First-principles data

Calculations on monoclinic TiGeN2O [Cc] with r2SCAN meta-GGA yield a mean nearest-neighbour (NN) distance of germanium for a coordination number of 4 of 1.816 Å and a mean nearest-neighbour (NN) distance of titanium for a coordination number of 4 of 1.885 Å.